Computed values

compound, functional, shortest iridium-iridium distance [angstrom]
the Σ3 (110) twist grain boundary in fcc Ir, r2SCAN meta-GGA, 2.56